Computed values

Formula & Symmetry & Theory & Result & experiment \\
\hline
TeSeO4 & Cc, monoclinic & r2SCAN & refractive index for light polarized along the c axis 1.853; nb 2.084; refractive index with the optical electric field at polar angle 56° from the z-axis and azimuthal angle 0° from the x-axis 2.289 & - \\
AgIn3Se5 & P1, triclinic & r2SCAN & refractive index with the optical electric field at polar angle 13° from the z-axis and azimuthal angle 134° from the x-axis 2.706; refractive index with the optical electric field at polar angle 82° from the z-axis and azimuthal angle 5° from the x-axis 2.748; refractive index with the optical electric field at polar angle 80° from the z-axis and azimuthal angle −87° from the x-axis 2.776 & - \\
Mg4CdTe5 & P3m1, trigonal & r2SCAN & refractive index for light polarized perpendicular to the c axis 2.316; refractive index for light polarized along the c axis 2.319 & - \\
AgAuAl2O4 & P-6m2, hexagonal & r2SCAN & refractive index for light polarized perpendicular to the c axis 2.666; refractive index for light polarized along the c axis 2.281 & - \\
chalcopyrite GaAlAs2 & I-42d, tetragonal & r2SCAN & refractive index for light polarized perpendicular to the c axis 3.107; refractive index for light polarized along the c axis 3.106 & - \\
NbOF3 & P212121 & r2SCAN & n (E ∥ a) 1.681; nb 1.856; refractive index for light polarized along the c axis 1.732 & - \\
NaGaCl4 (sodium tetrachlorogallate) & P2_12_12_1, orthorhombic & r2SCAN & n (E ∥ a) 1.646; nb 1.640; refractive index for light polarized along the c axis 1.635 & - \\
C9H6N12S4Zn4 & R3m, rhombohedral & r2SCAN & refractive index for light polarized perpendicular to the c axis 1.851; refractive index for light polarized along the c axis 1.651 & - \\
MoO2Cl2·H2O & Pmn2_1, orthorhombic & r2SCAN and r2SCAN+rVV10 & n (E ∥ a) 1.963; nb 1.991; refractive index for light polarized along the c axis 1.699 & - \\
AsS2 & P2_1, monoclinic & r2SCAN & nb 2.587; refractive index with the optical electric field at polar angle 89° from the z-axis and azimuthal angle 180° from the x-axis 2.732; refractive index with the optical electric field at polar angle 1° from the z-axis and azimuthal angle 0° from the x-axis 2.842 & - \\
AgMg2InS4 & Cm, monoclinic & r2SCAN & refractive index with the optical electric field at polar angle 60° from the z-axis and azimuthal angle 0° from the x-axis 2.216; nb 2.233; refractive index with the optical electric field at polar angle 30° from the z-axis and azimuthal angle 180° from the x-axis 2.235 & - \\
AuInSe2 & I-42m, tetragonal & r2SCAN & refractive index for light polarized perpendicular to the c axis 2.683; refractive index for light polarized along the c axis 2.526 & - \\
SiNF & Pmn2_1, orthorhombic & r2SCAN and r2SCAN+rVV10 & n (E ∥ a) 1.756; nb 1.563; refractive index for light polarized along the c axis 1.733 & - \\
barium tetragermanate-type BaSi4O9 & P321, trigonal & r2SCAN & refractive index for light polarized perpendicular to the c axis 1.704; refractive index for light polarized along the c axis 1.667 & - \\
Mg2HgTe3 & Cc, monoclinic & r2SCAN and r2SCAN+rVV10 & nb 2.550; refractive index with the optical electric field at polar angle 87° from the z-axis and azimuthal angle 0° from the x-axis 2.558; refractive index with the optical electric field at polar angle 3° from the z-axis and azimuthal angle 180° from the x-axis 2.593 & - \\
β-lanthanum scandium borate & R32, rhombohedral & r2SCAN & refractive index for light polarized perpendicular to the c axis 1.899; refractive index for light polarized along the c axis 1.812 & LaSc3(BO3)4 (phase not stated): refractive index 1.8272 (single crystal, at 1000 nm, along y) \\
In2Se5 & Cc, monoclinic & r2SCAN and r2SCAN+rVV10 & nb 2.710; refractive index with the optical electric field at polar angle 17° from the z-axis and azimuthal angle 180° from the x-axis 2.766; refractive index with the optical electric field at polar angle 73° from the z-axis and azimuthal angle 0° from the x-axis 2.853 & - \\
Zr2Se3S3 & Pm, monoclinic & r2SCAN & refractive index with the optical electric field at polar angle 3° from the z-axis and azimuthal angle 180° from the x-axis 2.372; refractive index with the optical electric field at polar angle 87° from the z-axis and azimuthal angle 0° from the x-axis 2.898; nb 3.114 & - \\
defect chalcopyrite cadmium selenogallate & I-4, tetragonal & r2SCAN & refractive index for light polarized perpendicular to the c axis 2.572; refractive index for light polarized along the c axis 2.578 & - \\
MgHg2Se2S & Cmc2_1, orthorhombic & r2SCAN & n (E ∥ a) 2.697; nb 2.690; refractive index for light polarized along the c axis 2.689 & - \\
Ag2ZnSiTe4 & I-4, tetragonal & r2SCAN and r2SCAN+rVV10 & refractive index for light polarized perpendicular to the c axis 3.047; refractive index for light polarized along the c axis 3.039 & - \\
CaAs2S4 & P1, triclinic & r2SCAN and r2SCAN+rVV10 & refractive index with the optical electric field at polar angle 81° from the z-axis and azimuthal angle 82° from the x-axis 2.329; refractive index with the optical electric field at polar angle 19° from the z-axis and azimuthal angle −160° from the x-axis 2.730; refractive index with the optical electric field at polar angle 73° from the z-axis and azimuthal angle −11° from the x-axis 2.980 & - \\
Nd4O4Se3 & Amm2, orthorhombic & r2SCAN & n (E ∥ a) 3.389; nb 2.342; refractive index for light polarized along the c axis 2.217 & - \\
BaCa3Si10O6N12 & P1 & r2SCAN & refractive index with the optical electric field at polar angle 19° from the z-axis and azimuthal angle −28° from the x-axis 1.892; refractive index with the optical electric field at polar angle 74° from the z-axis and azimuthal angle 119° from the x-axis 1.910; refractive index with the optical electric field at polar angle 80° from the z-axis and azimuthal angle −148° from the x-axis 1.938 & - \\